{"formula": "(010)-oriented monoclinic Ca5S6Sr surface", "sg": "#12", "case": "slab thickness = 6.0 Å", "xc": "r2SCAN meta-GGA", "surface energy σ [J m-2]": 1.13}
{"formula": "(100)-oriented tetragonal N3Ti4 surface", "sg": "#139", "case": "slab thickness = 10.4 Å", "xc": "PET-MAD-S 1.6 (machine-learned potential)", "surface energy σ [J m-2]": 1.88}
{"formula": "(110)-oriented tetragonal Ba2Cd surface", "sg": "#139", "case": "slab thickness = 14.8 Å", "xc": "HISS", "remark": "doubtful: it includes the strain energy of another functional's geometry", "surface energy σ [J m-2]": 0.37}
{"formula": "KHO", "sg": "P21/c", "case": "(010) surface, 3.9 Å film", "xc": "r2SCAN+rVV10", "surface energy σ [J m-2]": 0.32}
{"formula": "(001)-oriented orthorhombic Pd8PtSn2 surface", "sg": "#71", "case": "slab thickness = 17.8 Å", "xc": "r2SCAN+SOC", "remark": "doubtful: it includes the strain energy of another functional's geometry", "surface energy σ [J m-2]": 1.45}
{"formula": "(010)-oriented orthorhombic CoGe4La2Pt surface", "sg": "#38", "case": "slab thickness = 4.3 Å", "xc": "DFT (PBEsol)", "surface energy σ [J m-2]": 1.26}
{"formula": "(110)-oriented tetragonal ordered Mg0.8Zn0.2Ag surface", "sg": "#123", "case": "slab thickness = 4.6 Å", "xc": "vdW-DF-cx", "remark": "doubtful: it includes the strain energy of another functional's geometry", "surface energy σ [J m-2]": 1.18}
{"formula": "(0001)-oriented rhombohedral Al4Co3 surface", "sg": "#166", "case": "slab thickness = 12.8 Å", "xc": "PET-OMat-S (machine-learned potential)", "surface energy σ [J m-2]": 1.55}
{"formula": "(100)-oriented orthorhombic NbNiRh surface", "sg": "#38", "case": "slab thickness = 13.5 Å", "xc": "r2SCAN+rVV10", "surface energy σ [J m-2]": 2.81}
{"formula": "(101)-oriented tetragonal SSc2 surface", "sg": "#129", "case": "slab thickness = 10.1 Å", "xc": "SevenNet-l3i5 (machine-learned potential)", "surface energy σ [J m-2]": 1.08}
{"formula": "(100)-oriented orthorhombic CaGePt surface", "sg": "#44", "case": "slab thickness = 6.5 Å", "xc": "r2SCAN meta-GGA", "surface energy σ [J m-2]": 1.16}
{"formula": "(11-20)-oriented rhombohedral AsGa4InP4 surface", "sg": "#160", "case": "slab thickness = 7.9 Å", "xc": "DFT (PBEsol)", "surface energy σ [J m-2]": 0.74}
{"formula": "(101)-oriented tetragonal Al8Si surface", "sg": "#139", "case": "slab thickness = 7.2 Å", "xc": "PET-OMat-S (machine-learned potential)", "surface energy σ [J m-2]": 0.90}
{"formula": "Hf2TiCrN4", "sg": "I-4m2", "case": "(100) surface, 6.6 Å film", "xc": "r2SCAN meta-GGA", "surface energy σ [J m-2]": 1.37}
{"formula": "MoPt4", "sg": "I4/mmm", "case": "(110) surface, 3.9 Å film", "xc": "r2SCAN+SOC", "surface energy σ [J m-2]": 2.32}
{"formula": "(110)-oriented triclinic Cs2Ge2Hg3S8 surface", "sg": "#2", "case": "slab thickness = 8.0 Å", "xc": "TM", "remark": "doubtful: it includes the strain energy of another functional's geometry", "surface energy σ [J m-2]": 0.29}
{"formula": "TaVGe", "sg": "P4/nmm", "case": "(100) surface, 3.6 Å film", "xc": "DFT (PBEsol)", "surface energy σ [J m-2]": 2.51}
{"formula": "Ni2AuCu8", "sg": "C2/m", "case": "(001) surface, 5.5 Å film", "xc": "EAM (force field)", "surface energy σ [J m-2]": 1.84}
{"formula": "(100)-oriented monoclinic GeInTe3 surface", "sg": "#11", "case": "slab thickness = 11.1 Å", "xc": "MACE-MPA-0 (machine-learned potential)", "surface energy σ [J m-2]": 0.04}
{"formula": "(100)-oriented tetragonal Cl4CrRb2 surface", "sg": "#139", "case": "slab thickness = 5.0 Å", "xc": "r2SCAN+rVV10", "remark": "doubtful: it includes the strain energy of another functional's geometry", "surface energy σ [J m-2]": 0.26}
{"formula": "(10-10)-oriented rhombohedral ordered Sn0.25Ge0.75 surface", "sg": "#148", "case": "slab thickness = 9.0 Å", "xc": "DFT (PBEsol)", "surface energy σ [J m-2]": 0.55}
{"formula": "(110)-oriented orthorhombic Ag2Cu7 surface", "sg": "#71", "case": "slab thickness = 8.4 Å", "xc": "GAM", "remark": "doubtful: it includes the strain energy of another functional's geometry", "surface energy σ [J m-2]": 1.03}
{"formula": "(110)-oriented tetragonal Al4MnPd3 surface", "sg": "#123", "case": "slab thickness = 8.4 Å", "xc": "DFT (PBEsol)", "surface energy σ [J m-2]": 1.53}
{"formula": "Ru3PtNi2", "sg": "Pmma", "case": "(100) surface, 3.7 Å film", "xc": "SOGGA", "remark": "doubtful: it includes the strain energy of another functional's geometry", "surface energy σ [J m-2]": 2.86}
{"formula": "(100)-oriented monoclinic FeS2Tl surface", "sg": "#12", "case": "slab thickness = 5.0 Å", "xc": "r2SCAN+rVV10", "remark": "doubtful", "surface energy σ [J m-2]": 0.18}
{"formula": "(11-20)-oriented rhombohedral Cu3Ni2Ru2 surface", "sg": "#160", "case": "slab thickness = 3.9 Å", "xc": "HSE06 hybrid DFT", "remark": "doubtful: it includes the strain energy of another functional's geometry", "surface energy σ [J m-2]": 1.65}
{"formula": "(010)-oriented monoclinic AsGeW surface", "sg": "#12", "case": "slab thickness = 6.5 Å", "xc": "r2SCAN+SOC", "remark": "doubtful: it includes the strain energy of another functional's geometry", "surface energy σ [J m-2]": 1.77}
{"formula": "(010)-oriented orthorhombic CO2Rb surface", "sg": "#55", "case": "slab thickness = 5.6 Å", "xc": "r2SCAN+D3(BJ)", "surface energy σ [J m-2]": 1.57}
{"formula": "(100)-oriented tetragonal NbNiSi surface", "sg": "#129", "case": "slab thickness = 8.8 Å", "xc": "HSE06 hybrid DFT", "remark": "doubtful: it includes the strain energy of another functional's geometry", "surface energy σ [J m-2]": 2.89}
{"formula": "BaSrCdAs2", "sg": "Cmc21", "case": "(100) surface, 9.0 Å film", "xc": "TM", "remark": "doubtful: it includes the strain energy of another functional's geometry", "surface energy σ [J m-2]": 0.90}
{"formula": "(100)-oriented tetragonal Hf2MoSi2 surface", "sg": "#127", "case": "slab thickness = 6.6 Å", "xc": "PET-OMAD-S (machine-learned potential)", "surface energy σ [J m-2]": 2.57}
{"formula": "(110)-oriented orthorhombic Ge4MoTi surface", "sg": "#22", "case": "slab thickness = 6.4 Å", "xc": "HSE06 hybrid DFT", "remark": "doubtful: it includes the strain energy of another functional's geometry", "surface energy σ [J m-2]": 1.28}